First-principles data

trigonal Au-Ag-In compound Au3Ag2In4 (No. 156) by PBEsol -> bulk elastic modulus 84 GPa
Sn3SbBi3 (P-1), Al substituting for Sn (site 2 of 3), 8.33% Al by HSE06 -> DOS within ~0.4 eV of E_F 0.436 states/eV per atom
thortveitite-type In2O7Si2, silicon-site tungsten (WSi), x_W = 16.7% by PBEsol (remark: doubtful: the moment doesn't fit the electron count, so bands are partly filled on this k-mesh) -> total magnetic moment per cell 1.333 Bohr magnetons, maximum spin magnetic moment on a single atom 0.457 Bohr magnetons
Pt2Pd3Cu (P4/mmm), neutral N interstitial, 54-atom cell, from the pure elements by r²SCAN -> energy of formation 1.70 eV
hexagonal Fe-Co-Ni compound FeCo3Ni3 (No. 176) by r²SCAN -> mean atomic volume 10.7 Å³ per atom
tetragonal CaRuCuSi2 (calcium ruthenium copper silicide) (No. 119), (100) face, t_film = 9.9 Å by HSE06 (remark: doubtful: it includes the strain energy of another functional's geometry) -> surface energy 1.47 J/m^2
trigonal Ba3Ta2CrO9 (barium tantalum chromium oxide) (No. 164) by r²SCAN -> unit cell dimension a 5.725 Å, cell length c 7.021 Å, mass density 8.082 g/cc, average distance from each atom to its closest neighbor 2.174 Å, mean separation ⟨d⟩ between tantalum and its 6 closest neighbors 2.020 Å
hexagonal Y3MnAlS7 (yttrium manganese aluminum sulfide) (No. 173), sulfur-site bismuth (BiS) (site 3 of 3), substitution level 1/14 by r2SCAN+rVV10 (remark: not the ground state) -> total magnetic moment per cell 9 Bohr magnetons, maximum spin magnetic moment on a single atom 4.221 Bohr magnetons
tetragonal ScHfP2 (scandium hafnium phosphide) (No. 141) by r²SCAN -> formation energy from the elements -1.58 eV atom⁻¹
triclinic Re2SSe3 (No. 2), selenium-site antimony (SbSe) (site 2 of 3), substitution level 1/18 by r2SCAN+D3(BJ) -> unit cell dimension a 6.587 Å, unit-cell parameter b 6.567 Å, cell length c 6.765 Å, mean dopant–neighbour distance over the 3 closest atoms 2.742 Å, change in average atomic volume 0.361 %
trigonal Sr2CaO3 (strontium calcium oxide) (No. 164) by optB86b-vdW -> calculated energy gap 3.32 eV
tetragonal Y-Au-Sn compound Y2Au2Sn (No. 136), (100) face, t_film = 11.7 Å by HSE06 -> vacuum work function 3.40 eV